r2SCAN+U+rVV10 gives Cu13O7 (space group C2/m) a magnetic moment per atom of 0.00 μ_B/atom.
r²SCAN gives Al$_{8}$ThSr$_{3}$ (space group Pmma, No. 51) a magnetic moment per atom of 0.00 μ_B/atom.